[r²SCANh] RbNbS5 (space group P21/c): static dielectric constant = 8.8
[r²SCAN, Reuss's bound at 300 K] tetragonal Ti5Si4 (space group P4_12_12, tetragonal): Reuss bulk modulus at 300 K by r2SCAN = 144.8 GPa
[r2SCAN] tetragonal Sc2PdIn8 (space group P4/mmm, tetragonal): bulk modulus = 71 GPa
[r2SCAN] Ti2InN (space group P63/mmc): shear modulus = 97 GPa, Young's modulus = 239 GPa
[phonons at Γ and the response to a field (r²SCAN+U)] tetragonal Al2MoO6 (space group P4_2/mnm, tetragonal): static permittivity, as AMSET was given it = 23.7, polar phonon's effective energy = 90 meV
[r2SCAN] orthorhombic LaNiC2 (102) surface (space group Amm2, orthorhombic), no spin: surface energy = 1.22 J/m²
[Boltzmann equation in r²SCAN+rVV10] rhombohedral Cd2TeS (space group R3m, rhombohedral): ratio of the best direction's lattice thermal conductivity to the worst's at 300 K by the Boltzmann equation in r2SCAN = 1.15, lattice thermal conductivity in its worst direction at 300 K by the Boltzmann equation in r2SCAN = 3.24 W/(m K), mean width of the phonons, as a share of their frequency, in r2SCAN with dispersion forces at 300 K = 2.4 %, mean lattice thermal conductivity at 300 K by the Boltzmann equation in r2SCAN = 3.56 W/(m K)
[r2SCAN] orthorhombic SrCu5P2 (space group Immm, orthorhombic): net magnetic moment = 0.00 μB per atom
[Boltzmann equation in r²SCAN+rVV10] tetragonal Ga4SnSb2Se (space group I-42m, tetragonal): share of the lattice thermal conductivity that is tunnelling between modes at 300 K by the Boltzmann equation in r2SCAN = 0.88 %, ratio of the best direction's lattice thermal conductivity to the worst's at 300 K by the Boltzmann equation in r2SCAN = 1.21, lattice thermal conductivity in its worst direction at 300 K by the Boltzmann equation in r2SCAN = 9.62 W/(m K), mean width of the phonons, as a share of their frequency, in r2SCAN with dispersion forces at 300 K = 0.8 %, mean lattice thermal conductivity at 300 K by the Boltzmann equation in r2SCAN = 10.98 W/(m K)
[r2SCAN] monoclinic Nb2Se (space group C2/m, monoclinic): bulk modulus = 128 GPa
[HSE06] GeSi7 (space group P-43m), temperature: 300: lattice thermal conductivity in its best direction at 300 K by the Boltzmann equation in HSE06 = 70.88 W/(m K), mean lattice thermal conductivity with one isotope of each element at 300 K by the Boltzmann equation in HSE06 = 78.97 W/(m K), share of the heat-carrying phonons' scattering that is by four-phonon collisions at 300 K by the Boltzmann equation in HSE06 = 5.0 %, free path beyond which half of the heat is carried at 300 K by the Boltzmann equation in HSE06 = 362.6 nm, lattice thermal conductivity along a at 300 K by the Boltzmann equation in HSE06 = 70.88 W/(m K), lattice thermal conductivity along b at 300 K by the Boltzmann equation in HSE06 = 70.88 W/(m K)
[r2SCAN] beta-Sr2SiO4 (space group P2_1/c, monoclinic): lattice thermal conductivity along a at 300 K by the Boltzmann equation in r2SCAN = 1.61 W/(m K), lattice thermal conductivity along b at 300 K by the Boltzmann equation in r2SCAN = 2.33 W/(m K), lattice thermal conductivity along c at 300 K by the Boltzmann equation in r2SCAN = 1.60 W/(m K), free path beyond which half of the heat is carried at 300 K by the Boltzmann equation in r2SCAN = 14.9 nm, mean lattice thermal conductivity with one isotope of each element at 300 K by the Boltzmann equation in r2SCAN = 1.83 W/(m K), share of the heat-carrying phonons' scattering that is by four-phonon collisions at 300 K by the Boltzmann equation in r2SCAN = 12.5 %
[HSE06] monoclinic Sb2OSeS (space group C2/m, monoclinic): calculated least direct gap = 1.64 eV
[r2SCAN] TiNb3B8 (space group P6/mmm): share of the positive part of the expansion at 300 K that modes with a negative Grüneisen parameter cancel, by r2SCAN = 0.00 %, mean linear thermal expansion at 300 K in the full quasi-harmonic approximation by r2SCAN = 6.0 10⁻⁶/K
[HSE06] cubic Si(CN2)2 (space group Pn-3m, cubic) (remark: without LO-TO splitting): highest zone-center phonon frequency = 2485 cm⁻¹
[r2SCAN] normal spinel MgAl2O4: electronic permittivity = 2.90, lowest optical vibration at Γ = 266 cm⁻¹, highest vibration at Γ, with the longitudinal shift = 855 cm⁻¹ [observed: electronic permittivity = 2.96 (square of refractive index)]
[r2SCAN] HfMnSi (space group Pnma): largest atomic moment = 3.06 μB, magnetisation = 0.00 T, size of the spin polarisation at Fermi level = 0.00 %, lead of parallel spins over the best other order = -65 meV per magnetic atom
[r2SCAN] orthorhombic Mg3Zn2Ga3 (space group Pmmm, orthorhombic): volume = 17.4 Å³ per atom
[r2SCAN] rhombohedral Th3UN6 (space group R-3, rhombohedral): net magnetic moment = 0.00 μB per atom
[r²SCAN+rVV10] tetragonal Nd2Ni2In (space group P4/mbm, tetragonal): formation energy = -0.44 eV per atom
[r²SCAN+rVV10] monoclinic BaGdCl5 (space group C2/c, monoclinic): bulk modulus = 45 GPa
[Boltzmann equation in r²SCAN] Mg2BN2Br (space group C2/c): share of the lattice thermal conductivity that is tunnelling between modes at 300 K by the Boltzmann equation in r2SCAN = 6.41 %, ratio of the best direction's lattice thermal conductivity to the worst's at 300 K by the Boltzmann equation in r2SCAN = 1.18, lattice thermal conductivity in its worst direction at 300 K by the Boltzmann equation in r2SCAN = 4.05 W/(m K), mean width of the phonons, as a share of their frequency, at 300 K by the Boltzmann equation in r2SCAN = 1.95 %, mean lattice thermal conductivity at 300 K by the Boltzmann equation in r2SCAN = 4.41 W/(m K), mean lattice thermal conductivity in r2SCAN at 300 K in grains of 20 nm = 2.66 W/(m K)
[a photodiode's simulation (drift-diffusion, with HSE06's gap and AMSET on r²SCAN's bands)] monoclinic Ba2Si3O8 (space group P2_1/c, monoclinic): quantum efficiency at 193 nm = 52 %
[r2SCAN] trigonal ScNb2C3 (space group P-3m1, trigonal): width of the hyperbolic range of photon energy = 0.00 eV, chroma C* = 4, lightness L* = 68, redness a* = 0.00, yellowness b* = -4, least plasma energy over polarisations = 4.50 eV